When CaThF6 (space group Cmmm, no. 65) (element: F, temperature: 800, vacancies: 2) is calculated with PET-MAD, by classical dynamics, the log₁₀ of the fluorine self-diffusion coefficient (or its upper limit) from molecular dynamics with a universal machine-learning potential at 800 K with 2% of F sites vacant is -5.91 cm²/s and the log₁₀ of the MD-simulated 800 K F ionic conductivity σ (F vacancy fraction 2%, universal MLIP, may be an upper limit) is -0.67 S/cm.